AuZn4Ga in Imma
functional: r²SCAN
mean Bader charge on gold atoms: -0.80 e
mean Bader charge on zinc atoms: 0.23 e
mean Bader charge on gallium atoms: -0.14 e

Sn3S4 in R-3m
functional: r2SCAN+rVV10
Sn 5s projected DOS at the Fermi level (states/eV per Sn atom): 0.20
Sn 5p projected DOS at the Fermi level (states/eV per Sn atom): 0.077
S 3p projected DOS at the Fermi level (states/eV per S atom): 0.26